Compound  Space group  Case  Functional  Remark  Result  experimental value
ordered CuAl0.5In0.5O2  R-3m  -  SevenNet-l3i5 (machine-learned potential)  without LO-TO splitting  highest optical phonon frequency at Γ 738 cm-1  -
BP  P63/mmc  ε_biax = +1.5% in the (0001) plane  DFT (LDA)  -  effective mass of electrons 0.46 m0  unstrained BP (zincblende, F-43m): electron mass 0.67 m_e (300 K)